Calculated properties

| Crystal | Case | Method | Remark | Result |
|---|---|---|---|---|
| bond-breaking step CH3CH2OH* → CH2CH2OH* + hydrogen adatom on ruthenium (0001) with a preadsorbed CH2CHCH2 density of 2.9 nm⁻² | in-plane cell area 1.02 nm² | RPBE//rev-vdW-DF2 | not checked against measurements | reaction energy with each species adsorbed separately 0.47 eV |
| AlAs (110) surface, otherwise clean | reaction Ga(CH3)2* → GaCH3* + CH3* (decomposition of an adsorbed fragment; the group's CH3 moves to a surface Al atom that is three or more bonds from its site, and its Ga atom bonds to a surface As atom that is two bonds from its site) at two bonded surface atoms (Al-CH3 and As-Ga(CH3)2), A = 1.36 nm² per surface cell | rev-vdW-DF2//r2SCAN+rVV10 | not checked against measurements | reaction energy, E(products) − E(reactants) 0.43 eV; ΔEr (product at best site found) -0.02 eV |
| the reaction AlH(N(CH3)2)* → AlH* + N(CH3)2* on Al/Cu-terminated η2-CuAl(001) (axes b < c < a) | - | optB88-vdW//rev-vdW-DF2 | this method puts whole depositions too far uphill | reaction energy with each species adsorbed separately 0.30 eV |
| bond scission in adsorbed SiFI3 yielding SiI3* + F* on the Si/Ti-terminated (131) plane of the C54 polymorph of TiSi2 (Miller indices for a < b < c) | - | optB88-vdW//rev-vdW-DF2 | not checked against measurements; an adsorbate has partly split; close to its periodic image, so may depend on the cell's size | reaction energy with each species adsorbed separately -1.06 eV |
| otherwise H-covered Ge(001)-2×1 with its in-plane lattice constant strained by −1.5% | reaction Cl* + H* → HCl(g) (recombinative desorption) at neighbouring atoms of two dimers in one row (Ge-Cl and Ge-H), A = 2.48 nm² per surface cell | RPBE//r2SCAN+rVV10 | not checked against measurements | energy of reaction to the separated products 1.64 eV; ΔE(ads. products), pre-desorption reaction energy 1.91 eV; product desorption energy -0.27 eV |
| SiO2(101) surface (α-cristobalite) bearing 4.9 OH/nm² as single silanols | reaction O-AlMe(OiPr)* + OH → O-Al(OH)(OiPr)* + Me (ligand's substitution by a radical; following O-H* + AlMe2(OiPr) → O-AlMe(OiPr)* + CH4; the grafted Al is bonded to one O and one OH of the surface), A = 1.63 nm² per surface cell | rev-vdW-DF2//r2SCAN+rVV10 | not checked against measurements | reaction energy from separated reactants to separated products -2.03 eV; energy of the adsorbed products relative to the separated reactants, before desorption -2.35 eV; product desorption energy 0.32 eV |
| non-crystalline Nb2O5 | reaction Nb-O + HCl → Nb-Cl + H-O of one molecule with one Nb-O bond, attack at the Nb of one NbO5 unit, 1.87 Å bond picked for low final-state energy, leaving O shared by 2 Nb with a bridging angle of 111° | r2SCAN+rVV10 | this method missed its lab check on reaction energies; a learned potential made the glass; other bonds change too; the search is unsure in glasses with a metal; the molecule splits at another bond first; the attacked bond doesn't fully break | energy of the product minus that of the free molecule plus the empty glass -1.02 eV |
| SiH3Cl(ads) → SiH3(ads) + Cl(ads) on TaSi2(10-12) (Si termination, Br precoverage 7.9 nm⁻²) | in-plane cell area 1.53 nm² | RPBE//rev-vdW-DF2 | not checked against measurements; the surface itself rearranges; an adsorbed state may be short-lived; the layer rearranges into a lower form than its reference; the layer has a lower arrangement that the search missed; may include a further rebuilding of the surface | reaction energy with each species adsorbed separately 2.18 eV |
| Si0.5Ge0.5(100)-(2×1) surface, each dimer atom capped by one F | etch step F(g) → F (on its neighbour Si), with the surface's Si-Si parted (the first reaction of F• near the Ge-Si back bond of (*Ge)(*Si)(*SiF)GeF), near the site: one Si atom starts bonded to Si at 2.34, Si at 2.37, Si at 2.37, Ge at 2.40 Å, 1.22 nm² cell | HSE06-D3(BJ)//r2SCAN+rVV10 | not checked against measurements; one random arrangement of the alloy | energy change from the separated reactants to the product -3.15 eV |
| amorphous sp²-bonded BN | reaction B-N + HBr → B-Br + H-N of one molecule with one B-N bond, at one 1.48 Å bond picked for a low product, with the attacked B bonded to 3 N, and the leaving N to 3 B at angles of 102° and 143° to the bond | r2SCAN+rVV10 | this method missed its lab check on reaction energies; the glass is a bond-switching model; other bonds change too; the molecule splits at another bond first | energy of the product minus that of the free molecule plus the empty glass -2.03 eV |
| amorphous Y2O3 | reaction Y-O + HBr → Y-Br + H-O of one molecule with one Y-O bond, mean over 3 typical bonds | rev-vdW-DF2 on r2SCAN+rVV10 geometries | the same calculation in r2SCAN+rVV10 missed its lab check on reaction energies; a learned potential made the glass; the search is unsure in glasses with a metal; at some sites the attacked bond doesn't fully break | energy of the product minus that of the free molecule plus the empty glass -0.10 eV |
| (110)-oriented silicon in which every top surface atom carries one H atom | etch step (*Si)(*SiH)2Si(OH) + H2O2(g) → (*Si)(*SiH)Si(OH)2 + *SiH(OH) (H2O2 breaking the Si-Si chain bond), simulation cell of 1.25 nm² | HSE06-D3(BJ)//r2SCAN+rVV10 | not checked against measurements | E_rxn (product minus isolated reactants) -4.00 eV |